Calculated properties

When undoped PbTe (Fm-3m) is measured, the band gap is 0.31 eV (direct). Calculations on Bi on the Te site in PbTe (lead telluride) (Fm-3m, cubic) (1 in 16) with BLYP yield a computed largest energy gap near the Fermi level of 0.498 eV and a computed occupied-unoccupied gap of 0.000 eV.
With PBEsol, we obtain for ordered In0.75Al0.25N (Cm, monoclinic) a computed largest energy gap near the Fermi level of 0.372 eV and a computed occupied-unoccupied gap of 0.372 eV.